First-principles data

formula, system, method, remark, result
O vacancy with added H near the interface of SiO2 on the polar faces of 4H-SiC, "0.9 Å into the a-SiO2 from interface 1, (0001) Si face of 4H-SiC in contact with SiO2", HSE06 hybrid DFT, one site in one model; not checked against measurements, passivation reaction energy (negative if exothermic) exchanging atoms with H2 molecules (Fermi level at mid-gap of 4H-SiC) 0.06 eV
O vacancy with added 2 H near the interface of orthorhombic Hf0.5Zr0.5O2(100) on amorphous SiO2, "at a depth of 0.7 Å in orthorhombic Hf0.5Zr0.5O2, measured from interface 1", HSE06 hybrid DFT, one site in one model; not checked against measurements, passivation reaction energy (negative if exothermic) exchanging atoms with H2 molecules (Fermi level at mid-gap of orthorhombic Hf0.5Zr0.5O2) -0.64 eV
N dangling bond (backed by three Ga) with added H near the interface of Al2SiO5 on GaN(0001), "interface 2 (Al2SiO5 on N-polar GaN(000-1)), 1.2 Å into the GaN", r2SCAN meta-GGA, one site in one model; a lower structure may be missing; not checked against measurements, passivation reaction energy (negative if exothermic) exchanging atoms with H2 molecules (Fermi level at mid-gap of GaN) -2.41 eV
Si vacancy with added H near the interface of SiO2 on Si(001) (model 3), 3.4 Å on the silicon side of interface no. 1, r2SCAN meta-GGA, one site in one model; a nearby site is lower; a lower state of another sort isn't counted; includes a wider rearrangement of the stack; not checked against measurements, passivation reaction energy (negative if exothermic) exchanging atoms with H2 molecules (Fermi level at mid-gap of Si) -0.58 eV
a regular As-As bond with added 2 H near the interface of Al2O3 on As-terminated In0.5Ga0.5As(001), "1.2 Å into the In0.5Ga0.5As from interface 1, the upper As-terminated (001) face of In0.5Ga0.5As against Al2O3", HISS, one site in one model; includes a wider rearrangement of the stack; not checked against measurements, passivation reaction energy (negative if exothermic) exchanging atoms with H2 molecules (Fermi level at mid-gap of In0.5Ga0.5As) -0.15 eV
defect complex of Si_In and H near the interface of amorphous HfO2 on amorphous In3GaZn2O8, "3.3 Å deep in a-In3GaZn2O8, measured from interface 1", r2SCAN meta-GGA, one site in one model; not checked against measurements, passivation reaction energy (negative if exothermic) exchanging atoms with H2 molecules (Fermi level at mid-gap of amorphous In3GaZn2O8) -1.26 eV
a Ga dangling bond (backed by two As and one O) with added H near the interface of Al2O3 on Ga-terminated GaAs(001), "0.5 Å into the GaAs from interface 2, the lower cation-terminated (001) face of GaAs against Al2O3", HISS, one site in one model; a lower structure may be missing; not checked against measurements, passivation reaction energy (negative if exothermic) exchanging atoms with H2 molecules (Fermi level at mid-gap of GaAs) -0.84 eV
O vacancy with 2 added H atoms near the amorphous Al2O3/amorphous InGa3Zn2O8 interface, "2.6 Å deep in a-InGa3Zn2O8, measured from interface 1", HSE06 hybrid DFT, one site in one model; includes a wider rearrangement of the stack; a lower structure may be missing; the passivant doesn't stay bonded at the defect; an unsure charge correction; its depth differs with its charge; not checked against measurements, passivation reaction energy (negative if exothermic) exchanging atoms with H2 molecules (Fermi level at mid-gap of amorphous InGa3Zn2O8) -3.36 eV
"near-interfacial N-DB (backed by 2 Si, H added) in the Si4O5N2/Si(001) stack", "4.5 Å deep in a-Si4O5N2, measured from interface 2", r2SCAN meta-GGA, one site in one model; a lower structure may be missing; not checked against measurements, passivation reaction energy (negative if exothermic) exchanging atoms with H2 molecules (Fermi level at mid-gap of Si) -1.65 eV
O vacancy–H complex near the amorphous Al2O3/bixbyite In2O3(001) interface, "2.4 Å inside the bixbyite In2O3 layer, measured from interface 1", HISS, one site in one model; the passivant doesn't stay bonded at the defect; its depth differs with its charge; not checked against measurements, passivation reaction energy (negative if exothermic) exchanging atoms with H2 molecules (Fermi level at mid-gap of bixbyite In2O3) -1.59 eV
W on In's site with added H near the interface of amorphous Al2O3 on amorphous In3GaZn2O8, 2.5 Å into the amorphous In3GaZn2O8 from interface 1, HISS, one site in one model; includes a wider rearrangement of the stack; its depth differs with its charge; not checked against measurements, passivation reaction energy (negative if exothermic) exchanging atoms with H2 molecules (Fermi level at mid-gap of amorphous In3GaZn2O8) -2.58 eV
N dangling bond (back-bonded to two Ga and one Al) with added H near the Al2O3/Al0.25Ga0.75N(0001) interface, "interface 2 (Al2O3 on N-polar Al0.25Ga0.75N(000-1)), 1.3 Å into the Al0.25Ga0.75N", HISS, one site in one model; a lower structure may be missing; not checked against measurements, passivation reaction energy (negative if exothermic) exchanging atoms with H2 molecules (Fermi level at mid-gap of Al0.25Ga0.75N) -2.28 eV